DFT results

TaVP4 (space group C2/m) by DFT-r2SCAN → crystallographic density Dx 6.64 g/cm³, energy above the lowest-energy combination of other phases 23 meV atom⁻¹, atomization energy per atom 5.03 eV atom⁻¹, density of states at the Fermi level 0.07 per eV per atom
orthorhombic strontium nickel oxide (Sr3NiO4) (space group Cmcm) by r²SCAN+rVV10 → crystallographic density Dx 5.52 g/cm³, energy above the lowest-energy combination of other phases 124 meV atom⁻¹, atomization energy per atom 5.25 eV atom⁻¹